HISS gives a Si dangling bond (backed by three O) with added O near the interface of SiO2 on Si(001) (3.1 Å deep in a-SiO2, measured from interface 1) (remark: one site in one model; the site was built around H, so may be tight; a lower structure may be missing; the defect moves or rebonds away from this site; not checked against measurements) an energy change on passivation, with atoms exchanged with O2 molecules and the Fermi level at the centre of the silicon band gap (negative if energy is released) of -3.93 eV and a passivation reaction energy (negative if exothermic) from H2O, releasing H2 (Fermi level at mid-gap of Si) of -1.17 eV.